Simulation summary

Substitutional Te on the S site in B1 YS (1 in 16) was studied in SCAN, where its mean density of states in a window of roughly ±0.4 eV centred on EF equals 0.453 states/eV per atom. Within BEEF-vdW, a (100) film of ScPd7Ge2 (about 8 Å thick (on the ordered crystal's own axes), with Pt for the outermost Pd) is found to have a work function Φ of 5.1 eV. A neutral Ag vacancy in PdAu9Ag2 (P4/mmm) (24-atom cell) was studied in r2SCAN, where its largest atomic shift in the host crystal equals 0.062 Å. Within PBEsol, a neutral Cu-on-Ta antisite (14-fold site) in intermetallic Ta4Cu3 (P6/mmm) (28-atom cell) is found to have a mean density of states in a window of roughly ±0.4 eV centred on EF of 0.835 states/eV per atom. Substitutional Na on the Mg site in wurtzite MgSe (1 in 18) was studied in rVV10 (remark: doubtful: it includes the strain energy of another functional's geometry), where its substitution energy equals 2.1 eV. Neutral interstitial O in intermetallic SrMgRh4 (F-43m) (24-atom cell, from the pure elements) was studied in LDA (remark: doubtful: it includes the strain energy of another functional's geometry), where its formation energy equals -2.6 eV. intermetallic Sc6Ru5Sn (C2/m) was studied in HSE06, where its mean density of states in a window of roughly ±0.4 eV centred on EF equals 0.300 states/eV per atom. Within PBEsol, GeSn2C3 (P1) is found to have a calculated Eg of 0.0 eV. A (100) film of HfPtPd2 (about 10 Å thick ({110} on the underlying tetragonal axes), with Ag for the outermost Pd) was studied in r2SCAN, where its mean density of states in a window of roughly ±0.2 eV centred on EF equals 0.483 states/eV per atom. Na2CN2(100) (C2/m) (11.8 Å film) was studied in SOGGA (remark: doubtful: it includes the strain energy of another functional's geometry), where its surface formation energy equals 0.6 J/m². the zirconium cobalt germanide ZrCoGe (P4/nmm) was studied in r2SCAN, where its atomic volume equals 16 Å³/atom. AuCu3-type Pb3U(111) (10.9 Å film) was studied in LDA (remark: not the ground state), where its mean density of states in a window of roughly ±0.2 eV centred on EF equals 2.642 states/eV per atom, its DOS spin polarization near EF equals 79.20 % and its largest on-site spin moment equals 2.389 μB. Sn3Ti2S4Se6 (Cm) was studied in rVV10 (remark: doubtful: the gap is so narrow that the bands may be inverted), where its hole effective mass (harmonic mean over directions) equals 0.398 m_e. Within r2SCAN, intermetallic MnCo4Al5 (P4/mmm) (remark: doubtful) is found to have a mean density of states in a window of roughly ±0.2 eV centred on EF of 0.337 states/eV per atom, a DOS spin polarization near EF of 5.88 %, an isotropic shear modulus μ (Hill approximation) of 105.7 GPa, a VRH-averaged elastic modulus E of 257.4 GPa, an elastic constant C11 of 230.0 GPa and an elastic constant C12 of 111.7 GPa. Within r2SCAN+SOC, substitutional Lu on the La site in intermetallic La3Pt4 (R-3) (1 in 12) is found to have a mean density of states in a window of roughly ±0.4 eV centred on EF of 0.458 states/eV per atom. Within PET-MAD-S 1.6 (machine-learned potential), ZnCu2GeTe4 (I-42m) is found to have an atomic volume of 27 Å³/atom. A neutral Ta-on-Pd antisite in intermetallic Ta2Pd (Fmmm) (27-atom cell) was studied in rev-vdW-DF2, where its mean density of states in a window of roughly ±0.4 eV centred on EF equals 0.834 states/eV per atom. BaSrCdPBi(010) (Cmc21) (17.0 Å film) was studied in r2SCAN, where its valence band maximum below the vacuum level equals 2.2 eV. Within optB86b-vdW, substitutional Fe on the Pd site (site 1 of 3) in palladium copper selenide Pd3CuSe6 (R3) (1 in 12) (remark: doubtful: it includes the strain energy of another functional's geometry) is found to have a substitution energy of 0.1 eV. Substitutional Zn on the In site (8-fold site) in intermetallic La9Ru4In5 (I4/mmm) (1 in 10) was studied in HSE06, where its substitution energy equals 0.9 eV. Within TPSS, intermetallic Ta4ReWMn2 (Pmm2) is found to have a mean density of states in a window of roughly ±0.4 eV centred on EF of 0.480 states/eV per atom. Within SG4, a neutral Zr-on-Sn antisite (site 1 of 2) in ZrTaSn2S8 (P2/m) (24-atom cell, from the pure elements) (remark: doubtful: it includes the strain energy of another functional's geometry) is found to have a formation energy of -2.6 eV. Within PBEsol, intermetallic CaAu2AgAl2(11-20) (P-3m1) (4.4 Å film) (remark: doubtful) is found to have a mean density of states in a window of roughly ±0.2 eV centred on EF of 0.629 states/eV per atom. Substitutional Bi on the Nb site in hafnium niobium nitride Hf3NbN4 (R-3m) (1 in 4) was studied in mBEEF, where its mean density of states in a window of roughly ±0.4 eV centred on EF equals 0.313 states/eV per atom. The (110) surface of Y2ZrAs3 (I4/mmm) (11.2 Å film) was studied in HSE06, where its work function Φ equals 3.5 eV. AgCu2GaTe4 (Amm2) was studied in PBEsol, where its mean density of states in a window of roughly ±0.4 eV centred on EF equals 0.470 states/eV per atom. A film with its surfaces parallel to the (100) planes of Mn2YGeSi (about 8 Å thick) was studied in HSE03 (remark: doubtful), where its work function Φ equals 4.2 eV. Within r2SCAN+rVV10, the nickel vanadium oxide NiVO4 (C2/c) is found to have a calculated Eg of 0.5 eV. Within r2SCAN, PtAgCu2 (I4/mmm) is found to have a lattice parameter along the a axis of 4.051 Å, a lattice parameter c of 6.739 Å, a theoretical density of 12.92 g/cc, a nearest-neighbor distance averaged over all atoms of 2.635 Å and a shortest interatomic distance of 2.635 Å. ordered Ti2In0.5Ga0.5(110) (C2/m) (11.4 Å film) was studied in LDA (remark: doubtful: it includes the strain energy of another functional's geometry), where its surface formation energy equals 2.2 J/m². Within PBEsol+DMFT, substitutional Zn on the Mn site in B2 MnNi (Pm-3m) (12.5% Zn) is found to have a maximum PM-phase persistent d-shell moment of 3.531 μB and a largest instantaneous d-electron local moment of 3.683 μB. Within HSE06, PBr5(001) (Pbcm) (8.4 Å film) is found to have a calculated Eg of 2.6 eV.